First-principles data

Y2PdPt3Ge4 (P-4m2) by r2SCAN meta-GGA → density of states at the Fermi energy 0.49 per eV per atom
Li2BeB2O5 (C2/c) by r2SCAN meta-GGA → principal component of the electric field gradient at the lithium site -0.22 ×10²¹ V/m², quadrupole asymmetry parameter for lithium 0.75, magnitude of e²qQ/h at the Li site 0.212 MHz, highest Li NQR frequency 0.116 MHz, principal component of the electric field gradient at the beryllium site 0.093 ×10²¹ V/m², quadrupole asymmetry parameter for beryllium 0.89
Hf4RhIr3 (I4/mmm) by r2SCAN meta-GGA → interband contribution to ε2 at 0.5 eV 106, interband contribution to ε2 at 0.75 eV 59, interband contribution to ε2 at 1 eV 31, interband contribution to ε2 at 1.25 eV 17, interband contribution to ε2 at 1.5 eV 15, interband contribution to ε2 at 2 eV 12
SrIr2Sn2 (P4/nmm) by r2SCAN meta-GGA → real permittivity ε′ at 633 nm -4.5, ε2 at 633 nm 15
Mg5TiPt6 (Immm) by r2SCAN meta-GGA → average Bader volume per Mg atom 5.2 Å^3, average Bader volume per Ti atom 9.0 Å^3, average Bader volume per Pt atom 25.2 Å^3
Y2Ni3Ge (R-3m) by r2SCAN meta-GGA → L* 75, a* (CIELAB colour) 5, CIELAB b* 2, CIELAB chroma C* 6
YMg9Zn3 (C2/m) by r2SCAN meta-GGA → average Bader volume per Y atom 21.7 Å^3, average Bader volume per Mg atom 11.1 Å^3, average Bader volume per Zn atom 47.0 Å^3
C12H12ErNaO12 (C2221) by r2SCAN+rVV10 → electron effective mass m* 3.50 m0